Computed values

[HISS] Ga2YLa (space group P4/mmm): theoretical band gap E_g = 0.00 eV
[r²SCAN] Zn2Rb2AsSb (space group P-6m2): ΔE_f = -0.52 eV atom⁻¹
[PET-OMat-S (machine-learned potential)] NiAl2Cu3O6 (space group C2/m): G_Hill = 79.32 GPa, VRH-averaged elastic modulus E = 203.3 GPa, frequency of the highest optical mode at Γ in the computed cell = 726.0 cm-1, CuNiO2–CuAlO2 mixing energy (R-3m endmembers as reference) = -29.14 meV/atom, Poisson's ratio (Voigt–Reuss–Hill average) = 0.282, polycrystalline P-wave velocity = 7.048 km s⁻¹
[GGA-PBEsol] ZrGeTe (space group P4/nmm): ΔE_f = -0.87 eV atom⁻¹
[GGA-PBEsol] Rb3ClBr2 (space group Immm): mean atomic volume = 38.4 Å^3/atom
[PET-OMat-S (machine-learned potential)] AgInSe2 (space group P2/m): lowest optical phonon frequency at Γ (imaginary shown as negative) = 21.19 cm-1
[r²SCAN] Pd3Li2O4 (space group Immm): ΔE_f = -1.05 eV atom⁻¹
[HSE06+D3] SnZrSSe3 (space group P3m1), P = 1.5 GPa: unit-cell parameter a = 3.738 Å, unit-cell edge length c = 11.96 Å, calculated density = 5.493 g/cm3, average nearest-neighbor distance = 2.636 Å, d_min(S–first shell) = 2.555 Å, first-shell S bond distance (max.) = 2.555 Å
[optB86b-vdW] strontium hexafluorozirconate (SrZrF6) (space group Cmme): theoretical band gap E_g = 6.54 eV
[r²SCAN] K4IClBr2 (space group I-4): static relative permittivity = 3.4
[r²SCAN] PdPtRu2 (space group P4/mmm), constrained to the Fe2PtPd lattice: theoretical band gap E_g = 0.00 eV
[optB88-vdW] Ca2Cd3Se4Te (space group Cm): ΔE_f = -1.11 eV atom⁻¹
[r²SCAN] Sr3Ra3Se2O4 (space group P-1): electron effective mass = 0.34 m₀
[r²SCAN] Al4SbBi3 (space group P-43m): ΔE_f = -0.07 eV atom⁻¹
[AM05] Zn3MgSTe3 (space group Pm) (remark: doubtful: it includes the strain energy of another functional's geometry): ΔE_f = -0.54 eV atom⁻¹
[GGA-PBEsol] In3RhIrTi3 (space group P-6): mean atomic volume = 17.3 Å^3/atom